Relaxed structures from a DFT study of these cases:
- H2 adsorbed on a full inhibitor layer of (dimethylamino)dimethyl(octyl)silane (bound by SiMe2(nOct)(NMe2) + H* → SiC10H23* + C2H7N; 2.8 per nm²) on amorphous SiO2 with 4.1 OH per nm²
- the reaction C10H23Si* + H2 → C10H24Si + H* at a full inhibitor layer of (dimethylamino)dimethyl(octyl)silane (bound by SiMe2(nOct)(NMe2) + H* → SiC10H23* + C2H7N; 2.8 per nm²) on amorphous SiO2 with 4.1 OH per nm²

They can include metastable forms and reference structures, such as a clean host or a free molecule. Learned potentials proposed many of the starting structures, and made any amorphous part.

A slab (C40H100O60Si33), relaxed in r2SCAN+rVV10 with the first 34 atoms held:
233
Lattice="12.0481 0 0 -0.1842 12.0409 0 0 0 37.5" pbc="T T F"
H 6.495 8.504 6
H 1.397 2.37 6.221
H 5.891 4.253 6.189
H 11.44 11.547 6.236
O 0.269 11.591 6.618
O 0.771 2.226 6.933
O 8.161 3.645 7.092
H 10.633 4.226 7.212
Si 6.606 3.958 7.436
Si 6.571 8.685 7.449
Si 0.771 0.764 7.654
O 7.192 10.182 7.744
H 2.94 4.14 7.884
Si 9.444 3.98 8.027
O 5.941 2.668 8.148
O 7.549 7.546 8.092
O 5.076 8.57 8.086
O 2.237 0.405 8.21
O 6.488 5.182 8.481
O 9.145 0.083 8.704
O 11.695 0.874 8.784
O 9.067 5.368 8.81
O 3.884 10.753 8.875
O 9.703 2.679 8.951
Si 7.654 6.183 8.968
Si 7.948 10.878 9.001
Si 3.326 0.06 9.347
Si 10.2 1.178 9.301
Si 4.285 9.267 9.312
O 8.806 9.659 9.647
O 2.968 8.441 9.835
O 6.863 11.426 10.101
O 5.329 9.28 10.562
O 2.308 11.819 10.685
Si 3.011 4.296 9.33
O 3.03 5.893 9.453
O 4.476 1.161 9.663
Si 5.368 2.514 9.674
O 4.376 3.739 9.991
O 1.792 3.615 10.158
O 7.307 6.436 10.53
Si 2.859 7.018 10.567
O 6.52 2.635 10.834
O 10.312 1.076 10.906
Si 9.206 9.461 11.206
O 1.415 6.786 11.263
O 10.707 9.963 11.437
O 11.717 3.237 11.556
O 4.14 7.027 11.578
Si 1.282 3.314 11.67
O 8.997 7.954 11.724
Si 7.105 11.459 11.71
O 9.039 3.148 11.812
Si 10.447 2.322 11.946
Si 4.957 8.406 11.91
Si 7.592 2.437 12.042
Si 7.648 7.084 11.966
Si 1.984 0.3 12.121
O 7.882 0.853 12.109
O 8.21 10.367 12.087
O 1.963 1.931 12.212
O 0.294 11.833 12.296
O 6.399 8 12.508
O 1.652 4.576 12.651
Si 1.142 6.126 12.722
Si 11.435 10.584 12.734
O 5.855 11.197 12.706
O 3.938 9.246 12.844
O 7.92 6.007 13.132
O 11.659 6.212 13.257
O 0.319 9.367 13.253
O 2.7 11.62 13.264
O 10.734 1.78 13.433
O 7.149 2.799 13.574
O 1.934 7.152 13.724
O 10.364 11.185 13.802
Si 3.327 10.281 13.931
Si 1.149 8.468 14.314
Si 5.94 11.211 14.354
Si 10.31 0.619 14.479
Si 8.253 6.267 14.711
O 6.223 0.694 14.84
Si 11.219 6.573 14.805
O 9.681 7.034 14.807
O 8.777 0.972 14.864
Si 7.389 1.801 14.852
H 4.391 5.966 14.888
H 7.171 9.376 14.855
O 2.275 9.477 14.88
O 4.514 10.713 14.913
O 7.154 10.338 14.951
O 7.123 7.25 15.348
O 0.059 7.856 15.338
O 8.466 4.904 15.526
H 5.361 4.657 15.572
O 11.542 5.313 15.723
O 11.209 0.677 15.807
H 7.808 4.238 15.775
C 4.848 5.592 15.81
H 10.582 9.608 16.132
O 7.204 2.635 16.235
H 1.983 3.611 16.235
H 4.21 8.646 16.248
H 0.564 2.562 16.324
H 4.034 5.357 16.501
Si 5.976 6.898 16.516
H 1.316 10.745 16.723
H 4.264 2.007 16.81
H 9.157 10.383 16.817
C 1.13 3.328 16.859
C 4.996 8.404 16.961
C 10.224 10.203 16.973
H 5.615 9.293 17.094
H 7.534 11.93 17.129
H 1.67 0.371 17.219
Si 0.059 4.81 17.192
Si 11.182 11.783 17.18
H 1.974 6.304 17.329
C 0.953 11.479 17.45
H 5.839 11.649 17.506
Si 6.575 2.033 17.688
C 4.751 2.398 17.707
C 6.902 0.194 17.785
H 1.523 2.88 17.775
H 4.551 3.47 17.764
H 10.033 3.617 17.753
H 8.766 7.416 17.754
H 7.397 5.422 17.879
H 4.512 8.191 17.919
H 10.327 9.591 17.873
C 1.098 6.156 17.975
H 0.573 7.119 17.975
C 6.9 6.379 18.052
C 10.611 4.416 18.222
H 9.965 5.296 18.271
H 9.642 1.022 18.363
H 3.159 10.015 18.382
C 7.95 7.408 18.488
H 7.534 8.424 18.469
C 10.661 0.714 18.603
H 4.28 1.926 18.574
H 3.33 11.731 18.644
H 11.243 1.613 18.818
H 6.999 11.952 18.803
H 6.173 6.216 18.858
C 1.324 11.027 18.867
H 7.576 3.916 18.987
C 2.828 10.834 19.029
C 7.423 2.846 19.138
H 0.803 10.093 19.12
H 8.425 2.417 19.246
H 10.854 4.114 19.243
H 3.657 6.125 19.156
C 1.556 5.796 19.396
H 10.526 7.765 19.435
H 10.619 0.108 19.512
H 1.712 4.713 19.493
H 2.769 7.566 19.614
H 0.98 11.771 19.596
C 2.85 6.488 19.808
C 8.522 7.141 19.878
H 8.784 6.08 19.97
H 9.501 9.051 20.047
H 5.219 9.739 19.967
H 5.196 11.482 20.045
H 0.76 6.043 20.11
C 9.749 7.99 20.18
C 6.641 2.626 20.439
H 5.713 3.211 20.415
H 6.328 1.577 20.532
C 3.301 10.595 20.459
C 4.822 10.583 20.547
H 7.744 7.325 20.629
H 2.889 9.655 20.849
H 5.347 5.945 21.043
H 0.285 8.285 21.021
H 2.909 11.391 21.107
H 4.89 7.633 21.167
C 3.233 6.257 21.265
H 7.305 9.707 21.433
H 7.258 11.456 21.374
H 3.078 5.201 21.52
H 7.779 4.043 21.588
C 4.676 6.635 21.573
C 10.325 7.782 21.574
H 11.411 9.64 21.64
H 8.355 2.391 21.709
C 7.444 3.001 21.678
H 10.526 6.713 21.729
C 11.611 8.572 21.796
H 2.554 6.827 21.912
C 5.398 10.551 21.956
C 6.923 10.591 21.96
H 9.57 8.062 22.319
H 5.052 9.656 22.489
H 5.013 11.409 22.523
H 7.078 6.07 22.853
H 6.794 7.796 22.864
H 6.285 1.793 23.025
C 6.667 2.821 22.974
H 5.783 3.472 22.96
C 5.011 6.614 23.058
C 0.197 8.374 23.17
H 1.183 8.851 23.179
C 6.489 6.857 23.339
H 0.374 7.304 23.332
H 8.616 10.659 23.325
C 7.525 10.663 23.356
H 4.715 5.649 23.488
H 4.41 7.372 23.576
H 7.209 11.576 23.87
H 7.207 9.816 23.969
H 8.368 2.451 24.235
C 7.493 3.114 24.218
H 7.889 4.136 24.16
H 11.229 10.003 24.175
C 11.409 8.934 24.315
H 10.437 8.443 24.386
C 6.814 6.903 24.825
H 7.881 7.058 25.001
H 6.528 5.971 25.317
H 6.273 7.714 25.319
H -0.135 8.805 25.275
C 6.712 2.949 25.514
H 5.828 3.6 25.491
H 6.327 1.924 25.58
H 7.922 4.282 26.684
H 8.412 2.604 26.78
C 7.534 3.26 26.758
C 6.741 3.104 28.047
H 5.876 3.772 28.057
H 6.368 2.083 28.155
H 7.347 3.333 28.925

A slab (C40H102O60Si33), relaxed in r2SCAN+rVV10 with the first 34 atoms held:
235
Lattice="12.0481 0 0 -0.1842 12.0409 0 0 0 37.5" pbc="T T F"
H 6.495 8.504 6
H 1.397 2.37 6.221
H 5.891 4.253 6.189
H 11.44 11.547 6.235
O 0.269 11.591 6.618
O 0.771 2.226 6.933
O 8.161 3.645 7.092
H 10.633 4.226 7.212
Si 6.606 3.958 7.436
Si 6.571 8.685 7.449
Si 0.771 0.764 7.654
O 7.192 10.182 7.743
H 2.94 4.14 7.884
Si 9.444 3.98 8.027
O 5.941 2.668 8.148
O 7.549 7.546 8.092
O 5.076 8.57 8.086
O 2.237 0.405 8.21
O 6.488 5.182 8.481
O 9.145 0.083 8.704
O 11.695 0.874 8.784
O 9.067 5.368 8.81
O 3.884 10.753 8.875
O 9.703 2.679 8.951
Si 7.654 6.183 8.968
Si 7.948 10.878 9.001
Si 3.326 0.06 9.347
Si 10.2 1.178 9.301
Si 4.285 9.267 9.312
O 8.806 9.659 9.647
O 2.968 8.441 9.835
O 6.863 11.426 10.101
O 5.329 9.28 10.562
O 2.308 11.819 10.685
Si 3.01 4.293 9.329
O 3.03 5.89 9.448
O 4.477 1.16 9.663
Si 5.367 2.514 9.673
O 4.374 3.737 9.991
O 1.791 3.61 10.157
O 7.304 6.436 10.529
Si 2.861 7.015 10.561
O 6.522 2.638 10.829
O 10.31 1.077 10.908
Si 9.201 9.461 11.208
O 1.413 6.785 11.25
O 10.701 9.962 11.449
O 11.716 3.232 11.561
O 4.141 7.022 11.571
Si 1.281 3.31 11.669
O 8.992 7.953 11.724
Si 7.101 11.461 11.709
O 9.038 3.146 11.824
Si 4.956 8.402 11.907
Si 10.446 2.319 11.954
Si 7.587 2.439 12.043
Si 7.644 7.081 11.965
Si 1.983 0.295 12.123
O 7.879 0.855 12.107
O 8.204 10.367 12.088
O 1.962 1.927 12.215
O 0.292 11.829 12.297
O 6.397 7.998 12.509
O 1.651 4.577 12.644
Si 1.138 6.128 12.708
Si 11.428 10.587 12.745
O 5.846 11.205 12.7
O 3.935 9.241 12.838
O 7.914 5.998 13.125
O 11.655 6.218 13.238
O 0.307 9.371 13.277
O 2.693 11.609 13.267
O 10.737 1.781 13.444
O 7.124 2.802 13.568
O 1.932 7.147 13.714
O 10.361 11.196 13.812
Si 3.325 10.27 13.93
Si 1.147 8.458 14.318
Si 5.932 11.218 14.348
Si 10.291 0.627 14.491
Si 8.252 6.255 14.704
O 6.2 0.699 14.843
O 8.752 0.98 14.845
Si 7.364 1.808 14.85
Si 11.21 6.565 14.789
O 9.675 7.033 14.787
H 7.188 9.395 14.814
O 2.281 9.457 14.883
O 7.158 10.354 14.933
O 4.514 10.702 14.909
H 4.275 6.069 15.039
O 7.124 7.235 15.343
O 0.067 7.827 15.342
H 2.111 3.807 15.406
O 8.472 4.891 15.515
H 0.85 2.583 15.625
H 5.295 4.74 15.604
O 11.492 5.293 15.698
O 11.15 0.686 15.848
H 7.811 4.232 15.774
C 4.807 5.67 15.909
H 10.573 9.574 15.99
C 1.443 3.345 16.139
O 7.188 2.639 16.234
H 4.309 8.752 16.391
Si 6.015 6.932 16.558
H 1.34 10.843 16.594
H 4.055 5.416 16.662
H 9.149 10.298 16.726
H 2.068 2.841 16.879
Si 0.332 4.619 16.912
C 10.22 10.123 16.861
C 5.163 8.512 17.023
H 5.846 9.362 17
H 4.299 1.809 17.124
H 2.001 6.43 17.078
H 7.662 11.931 17.144
Si 11.148 11.706 17.159
H 1.583 0.408 17.267
C 0.932 11.463 17.399
H 5.95 11.672 17.468
H 10.546 3.131 17.575
Si 6.686 2.026 17.732
H 4.66 3.43 17.742
H 8.837 7.346 17.672
H 10.338 9.47 17.731
C 7.018 0.188 17.79
C 1.336 5.93 17.794
C 4.866 2.365 17.875
H 7.402 5.369 17.872
H 4.797 8.417 18.049
C 11.13 3.902 18.082
C 6.963 6.352 18.056
H 0.67 6.713 18.179
H 3.343 10.297 18.204
H 9.664 0.974 18.429
H 10.443 4.696 18.39
C 8.077 7.321 18.463
H 7.693 8.348 18.534
H 2.768 4.496 18.555
C 10.603 0.475 18.674
H 8.594 3.256 18.686
H 3.201 11.952 18.745
C 1.349 10.885 18.757
H 7.074 11.905 18.805
H 4.496 2.076 18.863
C 2.158 5.325 18.935
H 6.253 6.227 18.886
H 3.668 6.852 18.885
H 0.993 9.851 18.852
H 1.612 1.889 19.001
H 11.572 3.466 18.979
C 2.86 10.931 18.956
H 11.263 1.211 19.134
C 7.62 2.94 19.072
H 7.076 3.866 19.287
H 10.691 7.673 19.265
H 10.198 11.748 19.422
C 3.078 6.315 19.637
H 0.868 11.446 19.568
H 1.92 2.031 19.663
H 1.489 4.876 19.68
H 9.02 5.886 19.76
C 8.742 6.948 19.783
H 5.344 9.98 19.799
H 4.705 4.988 20.085
H 2.477 7.079 20.145
C 9.975 7.783 20.091
H 9.705 8.848 20.117
H 5.138 11.685 20.121
H 8.415 1.278 20.209
C 3.341 10.542 20.35
C 7.825 2.181 20.388
C 4.853 10.688 20.48
C 4.016 5.647 20.63
H 8.013 7.047 20.597
H 3.044 9.51 20.581
H 6.861 1.838 20.789
H 5.293 7.375 20.816
H 0.581 7.953 20.753
H 9.408 3.499 20.991
H 2.844 11.178 21.095
H 3.445 4.989 21.297
H 7.326 9.698 21.325
C 8.519 3.04 21.441
H 10.853 6.316 21.377
C 10.663 7.396 21.392
H 7.28 11.447 21.379
H 0.649 0.89 21.465
C 4.813 6.634 21.471
H 1.882 3.111 21.628
H 6.564 5.426 21.642
C -0.079 8.148 21.609
H 11.771 9.227 21.594
H 10.123 0.807 21.68
H 11.397 2.986 21.661
H 7.858 3.871 21.701
C 5.414 10.505 21.884
C 6.94 10.547 21.905
H 1.555 5.98 22.097
H 4.125 7.2 22.113
H 9.986 7.576 22.237
H 2.839 1.767 22.26
C 5.875 5.948 22.316
H 5.071 9.553 22.308
C 0.68 1.475 22.391
C 1.927 2.35 22.412
C 11.447 2.292 22.509
H 5.019 11.291 22.54
C 10.181 1.444 22.571
H 7.094 7.691 22.585
C 8.905 2.275 22.707
H 5.407 5.17 22.933
C 0.656 7.786 22.897
H 8.07 1.625 22.991
C 1.025 6.309 22.995
H 1.566 8.393 22.964
H 0.142 5.676 23.102
H 0.726 0.746 23.209
C 6.672 6.892 23.204
H 8.499 5.729 23.261
C 7.532 10.531 23.307
H 8.624 10.519 23.281
H 10.259 0.763 23.426
H 2.02 2.876 23.365
H 11.5 2.919 23.408
H 9.038 2.981 23.535
H 0.039 8.065 23.759
H 1.672 6.114 23.852
H 5.995 7.384 23.911
H 7.201 9.654 23.867
H 7.223 11.415 23.871
C 7.791 6.186 23.958
H 7.395 5.391 24.594
H 8.349 6.877 24.593

A slab (C40H102O60Si33), relaxed in r2SCAN+rVV10 with the first 34 atoms held:
235
Lattice="12.0481 0 0 -0.1842 12.0409 0 0 0 37.5" pbc="T T F"
H 6.495 8.504 6
H 1.397 2.37 6.221
H 5.891 4.253 6.189
H 11.44 11.547 6.236
O 0.269 11.591 6.618
O 0.771 2.226 6.933
O 8.161 3.645 7.092
H 10.633 4.226 7.212
Si 6.606 3.958 7.436
Si 6.571 8.685 7.449
Si 0.771 0.764 7.654
O 7.192 10.182 7.743
H 2.94 4.14 7.884
Si 9.444 3.98 8.027
O 5.941 2.668 8.148
O 7.549 7.546 8.092
O 5.076 8.57 8.086
O 2.237 0.405 8.21
O 6.488 5.182 8.481
O 9.145 0.083 8.704
O 11.695 0.874 8.784
O 9.067 5.368 8.81
O 3.884 10.753 8.875
O 9.703 2.679 8.951
Si 7.654 6.183 8.968
Si 7.948 10.878 9.001
Si 3.326 0.06 9.347
Si 10.2 1.178 9.301
Si 4.285 9.267 9.312
O 8.806 9.659 9.647
O 2.968 8.441 9.835
O 6.863 11.426 10.101
O 5.329 9.28 10.562
O 2.308 11.819 10.685
Si 3.009 4.293 9.33
O 3.029 5.89 9.447
O 4.476 1.161 9.663
Si 5.367 2.514 9.673
O 4.374 3.737 9.992
O 1.79 3.609 10.157
O 7.304 6.437 10.528
Si 2.861 7.015 10.561
O 6.521 2.637 10.829
O 10.311 1.079 10.909
Si 9.203 9.461 11.208
O 1.413 6.786 11.25
O 10.702 9.963 11.45
O 11.716 3.235 11.562
O 4.141 7.022 11.571
Si 1.281 3.31 11.669
O 8.994 7.953 11.724
Si 7.101 11.46 11.709
O 9.036 3.146 11.824
Si 4.957 8.401 11.907
Si 10.445 2.321 11.953
Si 7.586 2.438 12.044
Si 7.646 7.081 11.965
Si 1.984 0.295 12.123
O 7.878 0.854 12.108
O 8.205 10.366 12.087
O 1.962 1.927 12.215
O 0.294 11.827 12.301
O 6.398 7.996 12.509
O 1.654 4.578 12.643
Si 1.14 6.128 12.709
Si 11.426 10.588 12.748
O 5.847 11.2 12.701
O 3.934 9.238 12.839
O 7.92 5.997 13.123
O 11.658 6.215 13.24
O 0.296 9.368 13.287
O 2.697 11.609 13.266
O 10.736 1.786 13.444
O 7.12 2.8 13.568
O 1.934 7.151 13.71
O 10.358 11.202 13.809
Si 3.325 10.268 13.93
Si 1.146 8.457 14.322
Si 5.933 11.212 14.349
Si 10.29 0.631 14.491
Si 8.255 6.249 14.703
O 6.2 0.694 14.842
O 8.75 0.982 14.845
Si 7.36 1.806 14.85
Si 11.215 6.557 14.793
O 9.68 7.023 14.794
H 7.186 9.389 14.819
O 2.277 9.462 14.884
O 7.158 10.348 14.937
O 4.514 10.699 14.911
H 4.292 6.033 15.004
O 7.124 7.227 15.339
O 0.073 7.816 15.348
H 2.172 3.807 15.381
H 0.885 2.598 15.527
O 8.474 4.881 15.508
H 5.319 4.711 15.573
O 11.5 5.283 15.7
O 11.15 0.692 15.847
H 7.81 4.226 15.773
C 4.819 5.635 15.878
H 10.603 9.598 15.922
C 1.477 3.332 16.079
O 7.181 2.635 16.234
H 4.284 8.708 16.349
Si 6.006 6.909 16.543
H 1.427 11.052 16.54
H 4.061 5.37 16.621
H 2.071 2.79 16.819
C 10.282 10.105 16.829
H 9.202 10.263 16.75
Si 0.365 4.587 16.883
C 5.124 8.475 17.001
H 5.797 9.335 17
H 2.05 6.381 17.081
Si 11.171 11.706 17.149
H 7.655 11.918 17.147
H 4.302 1.831 17.152
H 1.539 0.524 17.411
C 0.961 11.539 17.403
H 10.598 3.075 17.532
H 5.939 11.673 17.459
H 8.81 7.363 17.627
Si 6.695 2.02 17.739
H 10.453 9.422 17.666
C 7.009 0.18 17.788
H 4.687 3.445 17.771
C 1.374 5.88 17.786
C 4.88 2.378 17.902
H 7.407 5.36 17.853
C 6.959 6.338 18.041
H 4.732 8.371 18.017
C 11.196 3.825 18.054
H 3.426 10.445 18.121
H 0.715 6.666 18.176
H 9.654 0.924 18.424
H 10.519 4.601 18.425
C 8.068 7.318 18.435
H 2.756 4.394 18.544
H 7.671 8.339 18.526
H 8.636 3.218 18.609
C 10.596 0.43 18.67
H 1.103 9.772 18.657
C 1.39 10.831 18.693
H 7.056 11.893 18.804
H 4.514 2.09 18.891
H 11.669 3.348 18.915
C 2.179 5.247 18.926
H 6.258 6.206 18.877
H 3.749 6.709 18.868
C 2.891 10.951 18.934
H 3.167 12.009 18.856
C 7.674 2.929 19.047
H 11.242 1.164 19.15
H 10.713 7.643 19.162
H 7.161 3.873 19.263
H 10.191 11.689 19.403
C 3.14 6.199 19.622
H 0.856 11.258 19.554
H 1.494 4.828 19.674
H 9.052 5.881 19.698
C 8.772 6.942 19.733
H 5.41 9.982 19.728
H 1.835 2.266 19.815
C 10.013 7.78 19.997
H 9.747 8.847 19.995
H 1.716 1.611 20.148
H 4.732 4.829 20.071
H 2.572 6.988 20.129
H 8.405 1.236 20.186
H 5.132 11.652 20.159
C 3.378 10.426 20.28
C 7.933 2.204 20.372
H 3.126 9.363 20.39
C 4.882 10.623 20.446
C 4.058 5.504 20.617
H 8.069 7.039 20.57
H 0.655 7.848 20.592
H 9.73 3.316 20.728
H 5.337 7.229 20.796
H 6.985 1.99 20.885
H 2.847 10.95 21.087
C 8.829 3.033 21.289
H 3.469 4.86 21.282
H 10.876 6.35 21.339
C 10.724 7.436 21.297
H 11.905 9.231 21.305
H 7.374 9.64 21.297
C 0.014 8.153 21.429
H 7.269 11.385 21.39
H 8.316 3.971 21.523
C 4.878 6.476 21.453
H 6.658 5.297 21.567
H 11.038 1.528 21.705
C 5.429 10.371 21.845
H 9.741 0.36 21.855
C 6.952 10.462 21.89
H 1.603 5.999 22.13
H 4.206 7.032 22.121
H 10.081 7.688 22.151
H 5.112 9.386 22.206
C 5.968 5.791 22.263
C 10.233 1.192 22.373
H 7.116 7.58 22.55
H 4.998 11.104 22.54
C 9.252 2.342 22.581
C 0.745 7.896 22.743
H 1.673 8.48 22.749
H 0.369 11.89 22.749
H 5.53 4.992 22.873
C 1.071 6.426 22.985
H 11.128 10.734 23.007
H 8.366 1.978 23.118
H 8.649 5.696 23.122
H 0.169 5.831 23.141
H 9.72 3.084 23.239
C 6.753 6.742 23.155
C 7.523 10.433 23.301
H 8.615 10.419 23.294
C 11.648 11.582 23.468
H 0.14 8.277 23.573
C 10.848 0.687 23.67
H 7.181 9.551 23.848
C 7.929 6.073 23.853
H 1.703 6.299 23.866
H 6.075 7.18 23.898
H 7.206 11.313 23.866
H 11.361 1.518 24.17
H 10.053 0.366 24.354
H 7.598 5.224 24.457
H 8.456 6.767 24.51
H 0.985 10.342 24.604
C 0.257 11.138 24.768
H 0.778 11.973 25.244
H 11.559 10.77 25.476

A slab (C40H100O60Si33), relaxed in r2SCAN+rVV10 with the first 34 atoms held:
233
Lattice="12.0481 0 0 -0.1842 12.0409 0 0 0 37.5" pbc="T T F"
H 6.495 8.504 6
H 1.397 2.37 6.221
H 5.891 4.253 6.189
H 11.44 11.547 6.236
O 0.269 11.591 6.618
O 0.771 2.226 6.933
O 8.161 3.645 7.092
H 10.633 4.226 7.212
Si 6.606 3.958 7.436
Si 6.571 8.685 7.449
Si 0.771 0.764 7.654
O 7.192 10.182 7.743
H 2.94 4.14 7.884
Si 9.444 3.98 8.027
O 5.941 2.668 8.148
O 7.549 7.546 8.092
O 5.076 8.57 8.086
O 2.237 0.405 8.21
O 6.488 5.182 8.481
O 9.145 0.083 8.704
O 11.695 0.874 8.784
O 9.067 5.368 8.81
O 3.884 10.753 8.875
O 9.703 2.679 8.951
Si 7.654 6.183 8.968
Si 7.948 10.878 9.001
Si 3.326 0.06 9.347
Si 10.2 1.178 9.301
Si 4.285 9.267 9.312
O 8.806 9.659 9.647
O 2.968 8.441 9.835
O 6.863 11.426 10.101
O 5.329 9.28 10.562
O 2.308 11.819 10.685
Si 3.01 4.294 9.33
O 3.036 5.892 9.446
O 4.477 1.16 9.662
Si 5.368 2.513 9.675
O 4.374 3.735 9.992
O 1.788 3.618 10.159
O 7.305 6.439 10.527
Si 2.865 7.015 10.561
O 6.517 2.632 10.837
O 10.309 1.079 10.908
O 1.418 6.784 11.25
Si 9.203 9.462 11.207
O 10.7 9.974 11.442
O 11.712 3.235 11.562
O 4.144 7.022 11.573
Si 1.277 3.315 11.671
O 9 7.953 11.723
Si 7.101 11.458 11.71
O 9.031 3.145 11.825
Si 4.962 8.401 11.909
Si 10.44 2.322 11.952
Si 7.654 7.079 11.963
Si 1.982 0.299 12.121
O 7.882 0.85 12.113
Si 7.584 2.433 12.051
O 8.201 10.361 12.088
O 1.961 1.931 12.212
O 0.291 11.835 12.302
O 6.403 7.991 12.509
O 1.645 4.579 12.65
Si 1.138 6.131 12.709
Si 11.426 10.591 12.743
O 5.847 11.2 12.703
O 3.943 9.242 12.841
O 7.942 5.985 13.108
O 11.653 6.233 13.23
O 0.301 9.37 13.265
O 2.698 11.616 13.261
O 10.728 1.783 13.442
O 7.124 2.789 13.58
O 1.928 7.153 13.716
O 10.356 11.195 13.809
Si 3.323 10.273 13.926
Si 1.142 8.466 14.314
Si 5.929 11.206 14.351
Si 10.292 0.627 14.489
Si 8.268 6.221 14.692
Si 11.231 6.561 14.791
O 9.688 6.998 14.813
H 7.165 9.369 14.827
O 6.208 0.683 14.853
O 8.757 0.98 14.869
Si 7.364 1.798 14.865
H 4.362 5.892 14.877
O 2.272 9.47 14.872
O 7.142 10.329 14.942
O 4.506 10.707 14.913
O 7.123 7.185 15.319
O 0.057 7.847 15.342
H 5.377 4.591 15.513
O 8.492 4.843 15.482
H 0.74 2.546 15.693
H 2.175 3.584 15.73
O 11.586 5.287 15.671
O 11.173 0.683 15.832
H 7.819 4.21 15.773
C 4.853 5.513 15.78
H 10.404 9.548 16.132
O 7.165 2.626 16.25
H 4.234 8.578 16.168
C 1.338 3.206 16.325
H 4.063 5.25 16.489
Si 5.976 6.826 16.483
H 1.454 11.636 16.508
H 8.997 10.493 16.599
C 5.003 8.341 16.901
C 10.014 10.226 16.893
H 4.254 1.774 16.952
Si 0.285 4.596 16.969
H 5.637 9.221 17.021
H 1.753 2.596 17.133
H 0.896 10.08 17.062
Si 11.125 11.698 17.143
H 2.121 6.219 17.189
C 0.863 11.151 17.294
H 6.054 11.657 17.36
H 10.371 3.244 17.546
H 7.774 12.005 17.54
H 8.739 7.362 17.584
Si 6.585 2.045 17.735
H 4.482 3.361 17.703
C 4.745 2.304 17.774
H 7.376 5.309 17.817
H 9.951 9.663 17.829
C 6.962 0.228 17.9
C 1.348 5.847 17.874
H 4.496 8.17 17.855
H 3.497 10.883 17.89
C 6.918 6.284 17.998
C 10.943 4.022 18.055
H 10.273 4.869 18.224
H 0.755 6.725 18.158
C 8.018 7.269 18.406
H 9.835 1.116 18.504
H 7.602 8.276 18.548
C 1.542 11.376 18.649
C 10.778 0.591 18.667
H 4.332 1.921 18.713
H 8.379 3.411 18.705
H 2.675 9.56 18.684
H 1.886 0.408 18.814
H 6.212 6.143 18.826
C 2.87 10.638 18.757
H 2.41 4.232 18.864
H 11.521 1.328 18.976
H 11.266 3.641 19.025
H 3.9 6.211 18.99
H 10.635 7.689 19.033
H 6.726 11.991 18.957
C 7.436 3.011 19.095
C 1.998 5.219 19.115
H 6.822 3.887 19.33
H 5.49 10.136 19.313
H 0.889 11.043 19.466
H 10.45 11.936 19.499
H 9.058 5.799 19.582
C 3.116 6.044 19.74
C 8.765 6.851 19.668
H 1.229 5.031 19.875
C 10.001 7.699 19.931
H 2.736 7.039 20.008
C 3.635 10.929 20.041
H 3.941 11.984 20.048
H 9.702 8.746 20.077
H 8.374 1.398 20.193
C 4.868 10.052 20.211
H 4.565 8.998 20.259
C 7.726 2.256 20.397
H 1.53 2.367 20.424
H 0.597 8.169 20.442
H 8.091 6.899 20.532
H 7.6 9.937 20.536
H 4.066 4.367 20.693
H 6.799 1.841 20.817
H 5.697 6.223 20.894
H 2.969 10.804 20.905
H 11.138 2.617 21.031
H 9.233 3.674 20.972
C 3.719 5.373 20.967
H 11.153 6.203 20.957
C 10.829 7.24 21.122
H 0.25 0.415 21.354
H 2.577 1.347 21.414
C 1.704 2.002 21.441
C 8.383 3.16 21.437
C -0.001 8.122 21.363
H 6.866 8.586 21.372
C 7.046 9.664 21.443
C 5.709 10.394 21.433
H 5.892 11.477 21.46
C 4.866 6.143 21.606
H 11.716 9.151 21.559
H 7.676 3.953 21.709
H 2.93 5.221 21.715
H 9.776 0.702 21.782
H 4.548 7.171 21.816
H 2.696 8.626 21.838
C 0.473 1.287 21.98
C 11.299 2.195 22.029
H 10.203 7.222 22.024
H 1.953 2.87 22.057
H 1.222 6.629 22.299
H 5.15 10.161 22.348
C 10.032 1.491 22.499
C 0.882 7.649 22.51
H 8.86 9.46 22.627
C 8.843 2.434 22.7
H 11.508 3.049 22.688
H 5.634 4.455 22.7
C 2.083 8.555 22.741
C 7.893 9.966 22.67
H 7.384 6.238 22.771
H 8.082 11.039 22.761
C 5.368 5.503 22.892
H 0.678 0.898 22.984
H 1.765 9.569 22.999
H 7.999 1.873 23.118
H 10.239 0.978 23.445
H 0.284 7.587 23.425
H 9.12 3.178 23.456
C 6.564 6.223 23.5
H 2.721 8.189 23.548
H 4.55 5.475 23.624
H 7.39 9.643 23.585
H 6.3 7.271 23.68
H 7.318 4.534 24.626
C 7.04 5.578 24.794
H 7.909 6.091 25.209
H 6.251 5.59 25.55
